amorphous InGaZnO4, O atom (bonded to 2 In, 1 Ga and 1 Zn; 3.46 Å from the defect) at interstitial H (charge +1; as a hydroxyl; nearest metals Ga at 2.5 Å, Zn at 2.6 Å, Zn at 2.7 Å, In at 2.7 Å and Zn at 3.1 Å) / LAK on r2SCAN geometries (remark: such values missed their lab check; a learned potential made the glass) / NQCC C_Q for ¹⁷O: 3.57 MHz